DFT results

## TiRh5As (P4/mmm)
DFT-r2SCAN results
maximum ρλ over the transport axes: 13.0 ×10⁻¹⁶ Ω m²

## Sn$_2$PdMgLa (I-4m2)
DFT-r2SCAN results
Mg quadrupolar coupling constant C$_Q$ (absolute value): 2.28 MHz
highest ν$_{NQR}$(Mg): 0.684 MHz
zz component of the Pd electric-field-gradient tensor in its principal axis system: -1.44 ×10²¹ V/m²
palladium electric field gradient (EFG) asymmetry parameter: 0.00
Pd quadrupolar coupling constant C$_Q$ (absolute value): 23.0 MHz
highest ν$_{NQR}$(Pd): 6.90 MHz